When Sb2SSeTe (space group P21/m, #11) is calculated with GGA-PBE (remark: doubtful: the gap is so narrow that the bands may be inverted), the hole mass (harmonic mean over directions) is 0.201 m_e.
When GaAl5As6 (space group C2/m, #12) is calculated with LDA (remark: doubtful: it includes the strain energy of another functional's geometry), the formation energy is -0.22 eV/atom.
We ran GGA-PBEsol on HgZnBiBr(11-20) (space group P3m1, #156) (9.4 Å slab) and found that its electron affinity is 4.18 eV.
When Ti2Cl3Br3 (space group Cm) is calculated with PBE+D3(BJ), the mean spacing of the layers is 6.146 Å.
When cubic CsO4Cl(110) (8.6 Å slab) is calculated with GGA-PBE (remark: doubtful: the cell's symmetry or starting geometry may have kept it from a lower structure), the ionization energy is 6.62 eV.
We ran revPBE+D3(BJ) on an ultrathin sheet of ordered Sb2S2.5Se0.5 (space group Cm, #8) (layer count 2) and found that its computed band gap is 0.44 eV.
When rutile-type silica (biaxially strained by +1% in the (001) plane) is calculated with GGA-PBEsol, the lattice constant a is 4.236 Å. Experiment gives unstrained SiO2 (stishovite, P42/mnm) a = 4.179, c = 2.665 Å (298 K, X-ray diffraction).
When ZrTaC2(11-20) (space group R-3m, #166) (9.6 Å slab) is calculated with LDA, the work function is 3.56 eV.